First-principles data

[rev-vdW-DF2] (CH3)3CNH2* on cod-precovered Ru(0001) (1.3 cod/nm²), 1.59 nm² cell, cod: 1,5-cyclooctadiene: shortest adsorbate-to-substrate N–Ru bond distance = 2.25 angstrom, maximum C–C bond distance in the adsorbate = 1.54 angstrom, carbon–nitrogen bond length in the adsorbate = 1.50 angstrom